Hf0.5Zr0.5O2(001) thin-film capacitor (polar Pca2_1 phase) with HfN(001) electrodes at zero bias (short circuit), N = 8 cation planes, ordered alloy, strained rock-salt HfN fitted to the film, atomically sharp single-domain model, polarization referenced to cubic fluorite, plane index rising from the interface P points away from
functional: r2SCAN+rVV10
remark: not checked against measurements; the film became distorted at an interface
layer-projected DOS at the Fermi energy, cation layer 1: 0.031 per eV per cation
layer-projected DOS at the Fermi energy, cation layer 2: 0.0015 per eV per cation
layer-projected DOS at the Fermi energy, cation layer 3: 0.00011 per eV per cation
layer-projected DOS at the Fermi energy, cation layer 4: 1.5e-05 per eV per cation
layer-projected DOS at the Fermi energy, cation layer 5: 7.6e-05 per eV per cation
layer-projected DOS at the Fermi energy, cation layer 6: 0.0012 per eV per cation

short-circuited Ru(0001)/ZrO2(111)/Ru(0001) capacitor with a polar Pca2_1 film, 6 cation planes thick, hcp Ru strained to fit the film, abrupt single-domain model, polarization counted from cubic fluorite, polarized from bottom to top, with one O vacancy just under cation plane 3 from the bottom (by its place in the cubic fluorite), on a site that is fourfold in the bulk, one per 46 Å², neutral cell, planes counted from the interface that the polarization points away from
functional: r2SCAN+rVV10
remark: not checked against measurements
layer-projected DOS at the Fermi energy, cation layer 1: 0.090 per eV per cation
layer-projected DOS at the Fermi energy, cation layer 2: 0.074 per eV per cation
layer-projected DOS at the Fermi energy, cation layer 3: 0.27 per eV per cation
layer-projected DOS at the Fermi energy, cation layer 4: 0.0077 per eV per cation
layer-projected DOS at the Fermi energy, cation layer 5: 0.0060 per eV per cation
layer-projected DOS at the Fermi energy, cation layer 6: 0.11 per eV per cation

a shorted capacitor of polar (Pca21) ZrO2 (001) between W(110) electrodes, 8 cation planes thick, bcc W strained to fit the film, abrupt single-domain model, polarization counted from cubic fluorite, with 1/2 F added for each outermost cation at its top interface, polarized away from the top interface, planes counted from the interface that the polarization points away from
functional: r2SCAN+rVV10
remark: not checked against measurements
layer-projected DOS at the Fermi energy, cation layer 1: 0.049 per eV per cation
layer-projected DOS at the Fermi energy, cation layer 2: 0.0031 per eV per cation
layer-projected DOS at the Fermi energy, cation layer 3: 0.00016 per eV per cation
layer-projected DOS at the Fermi energy, cation layer 4: 1.7e-05 per eV per cation
layer-projected DOS at the Fermi energy, cation layer 5: 4.9e-05 per eV per cation
layer-projected DOS at the Fermi energy, cation layer 6: 0.00054 per eV per cation

short-circuited Ir(110)/HfO2(001)/Ir(110) capacitor with a polar Pca2_1 film, 8 cation planes thick, fcc Ir strained to fit the film, abrupt single-domain model, polarization counted from cubic fluorite, polarized from bottom to top, with one O moved from the film's outermost layer into the electrode at the top interface, one per 79 Å², neutral cell, planes counted from the interface that the polarization points away from
functional: r2SCAN+rVV10
remark: not checked against measurements; an electrode reconstructed; the defect may be spread over several sites
layer-projected DOS at the Fermi energy, cation layer 1: 0.052 per eV per cation
layer-projected DOS at the Fermi energy, cation layer 2: 0.0045 per eV per cation
layer-projected DOS at the Fermi energy, cation layer 3: 0.00022 per eV per cation
layer-projected DOS at the Fermi energy, cation layer 4: 1.7e-05 per eV per cation
layer-projected DOS at the Fermi energy, cation layer 5: 3e-05 per eV per cation
layer-projected DOS at the Fermi energy, cation layer 6: 0.00037 per eV per cation